[DFT-r2SCAN] MgRhPdGa (F-43m), neutral Ga-on-Pd antisite, 32-atom cell, from the pure elements: E_form = 2.06 eV
[vdW-DF2] Y3ZnGa3Ge2 (P-62m): average DOS within approximately ±0.2 eV of the Fermi level = 0.367 states/eV per atom
[DFT-r2SCAN] IrPtSn4 (P4/mmm), (101) surface, 14.8 Å film: average DOS within approximately ±0.2 eV of the Fermi level = 0.272 states/eV per atom
[mBEEF] 2H-niobium disulphide, Ge substitutional on Nb, 1 out of 8 (remark: doubtful: the cells may differ in a second way, such as a distortion that only some of them made, so their differences needn't come from the stated change): average DOS within approximately ±0.4 eV of the Fermi level = 0.547 states/eV per atom
[AM05] ferroelectric lithium tantalate (R3c, no. 161), Ca substitutional on Li, 1 out of 8 (remark: doubtful): net spin magnetic moment per cell = 0.010 μB, maximum site-projected spin moment = 0.002 μB
[DFT-r2SCAN] orthorhombic Cd5Se5TeZn (Pmm2, no. 25), Sb substitutional on Cd (site 5 of 5), 1 out of 10: cell length a = 4.305 Å, b = 4.359 Å, lattice parameter c = 18.78 Å, average distance from the impurity site to the 4 nearest atoms = 2.880 Å, change in average atomic volume = 2.058 %
[DFT-HSE06] rhombohedral CdCs2K2P2(11-20) (R-3m, no. 166), 5.8 Å thick layer: calculated lowest direct bandgap = 1.022 eV
[PET-OMAD-S (machine-learned potential)] GaAl4As5 (I-4m2), (100) surface, 6.0 Å film: surface energy σ = 0.78 J m-2
[HISS] rhombohedral Cu2NiPd(10-10) (R-3m, no. 166), 4.5 Å thick layer: calculated band gap = 0.00 eV
[r2SCAN+SOC] cubic GeTa(0 0 1) (P2_13, no. 198), 10.2 Å thick layer (remark: doubtful: it includes the strain energy of another functional's geometry): surface energy σ = 2.01 J m-2
[PBEsol+D3(BJ)] monoclinic Al4Ga4N7P (Cm, no. 8), neutral P antisite on the Ga site (site 3 of 4), vs. pure elements, 32 atoms/cell (remark: doubtful: it includes the strain energy of another functional's geometry): E_form = 3.12 eV
[vdW-DF-C09] tetragonal Ge3Sn (I-42d, no. 122), Ga substitutional on Sn, 1 out of 8 (remark: doubtful: it includes the strain energy of another functional's geometry): substitutional energy = 0.02 eV
[DFT-r2SCAN] monoclinic AuCa2Ge2 (C2/m, no. 12): cell length a = 10.70 Å, b = 4.470 Å, lattice parameter c = 10.73 Å
[DFT-r2SCAN] orthorhombic Ba4GaO(1 0 0) (Pmn2_1, no. 31), 10.6 Å thick layer: electron work function = 1.88 eV
[DFT-PBEsol] tetragonal FeLaMnSi2(1 0 0) (I-4m2, no. 119), 5.9 Å thick layer: average DOS within approximately ±0.2 eV of the Fermi level = 0.761 states/eV per atom, electron spin polarization in an energy window around EF = -2.15 %, maximum site-projected spin moment = 2.631 μB
[DFT-PBEsol] tetragonal Ge2TaZr2(1 0 0) (P4/mbm, no. 127), 10.4 Å thick layer: surface energy σ = 2.55 J m-2